Computed values

Calculations on selenium at the carbon position (Se<sub>C</sub>) in 211 MAX phase vanadium aluminum carbide (1 in 8) with r²SCAN+SOC yield a substitution energy of 4.24 eV.